At the PBEsol level, the P_{S} defect in Al2CS (R3m, No. 160) (doped with 25% phosphorus) shows a lattice constant a of 3.402 Å, a lattice constant c of 18.96 Å, a mean distance from the doped site to its nearest neighbour of 1.779 Å and a change in volume per atom of 0.298 %.

At the PBE level, Ba3SrNb2O9 (P-3m1, No. 164) shows a lattice constant a of 5.983 Å and a lattice constant c of 7.802 Å.